Simulation summary

Crystal & Symmetry & Functional & Result \\
\hline
Rh2AuSn & Fm-3m & r2SCAN & free-carrier plasma frequency 4.83 eV; Fermi-surface rms average of vF 6.95 ×10⁵ m/s; resistivity–mean free path product (ρλ) 17.4 ×10⁻¹⁶ Ω m² \\
TiCoIr2 & P4/mmm & r2SCAN & free-carrier plasma frequency 4.62 eV; Fermi-surface rms average of vF 3.89 ×10⁵ m/s; resistivity–mean free path product (ρλ) 10.1 ×10⁻¹⁶ Ω m²; smallest principal plasma frequency 4.49 eV; maximum plasma energy ħω_p 4.88 eV; ρ0λ along the best axis 8.99 ×10⁻¹⁶ Ω m² \\